{"formula": "NbSi4C3Ge2", "sg": "#156", "case": "at 3 GPa", "xc": "SevenNet-l3i5 (machine-learned potential)", "atomic volume [Å³/atom]": 14}
{"formula": "Sn2Cu2Au3Ag", "sg": "#6", "case": "-1.5% biaxial strain in the (001) plane", "xc": "DFT-PBE", "maximum first-shell Ag–neighbour separation r_max [angstrom]": 3.094, "out-of-plane strain normal to (001) [%]": 2.423}
{"formula": "V2O5", "sg": "#139", "case": "on the lattice of Ta2O5", "xc": "DFT-PBEsol", "mean density of states in a window of roughly ±0.2 eV centred on EF [states/eV per atom]": 0.396}
{"formula": "Bi4Mn2MgCa", "sg": "#25", "case": "at 4 GPa", "xc": "DFT (LDA)", "remark": "doubtful: the cell isn't fully relaxed", "atomic volume [Å³/atom]": 23}
{"formula": "21R-SiC", "sg": "R3m", "xc": "DFT-r2SCAN", "mass density [g/cm³]": 3.224, "mean distance to the closest neighbouring atom [angstrom]": 1.885, "lattice parameter a [angstrom]": 3.078, "cell parameter along the c axis [angstrom]": 52.85, "shortest distance between silicon and a neighbouring atom [angstrom]": 1.884, "measured": "a = 3.08, c = 52.89 Å (21R); SiC (4-layer polytype, P63mc): density = 3.21 g/cm³ (ceramic, sintered, mixed 4H/6H, powder with 0.6 wt% O)"}
{"formula": "SnMnIn2Te4", "sg": "#121", "xc": "DFT-PBEsol", "maximum site-projected spin moment [Bohr magnetons]": 4.039}
{"formula": "TiSi3O8", "sg": "#65", "xc": "rigid-ion Morse (force field)", "atomic volume [Å³/atom]": 9}
{"formula": "CoSbO4", "sg": "#119", "case": "+0.8% biaxial strain in the (100) plane", "xc": "DFT-PBE", "mean density of states in a window of roughly ±0.2 eV centred on EF [states/eV per atom]": 0.375, "spin polarisation of the electronic states near the Fermi level [%]": -52.08, "E_strained − E_unstrained [meV/atom]": 1.376, "mean in-plane stress σ∥ (positive = tensile) [GPa]": 2.524}
{"formula": "PbHgBa", "sg": "#12", "case": "+4.5% biaxial strain in the (001) plane, other dimensions held", "xc": "DFT-r2SCAN", "remark": "doubtful", "mean density of states in a window of roughly ±0.2 eV centred on EF [states/eV per atom]": 0.235, "E_strained − E_unstrained [meV/atom]": 28.61}
{"formula": "V2WMoS8", "sg": "P-6m2", "case": "-3% biaxial strain in the (0001) plane, other dimensions held", "xc": "PBE+D3(BJ)", "mean density of states in a window of roughly ±0.4 eV centred on EF [states/eV per atom]": 0.352, "spin polarisation of the electronic states near the Fermi level [%]": -8.60, "maximum site-projected spin moment [Bohr magnetons]": 0.449, "E_strained − E_unstrained [meV/atom]": 27.12, "mean in-plane stress σ∥ (positive = tensile) [GPa]": -8.799}
{"formula": "GaAs", "case": "-3% uniaxial strain along [001]", "xc": "WC", "lowest q = 0 optical phonon frequency ν_opt (minus sign if imaginary) [cm⁻¹]": 267.6}
{"formula": "SnZnO3", "sg": "#155", "xc": "HSE06@PBE", "theoretical band gap Eg [eV]": 2.7, "measured": "SnZnO3 (phase not stated): band gap = 3.5 eV (1e+20 carriers per cm³)"}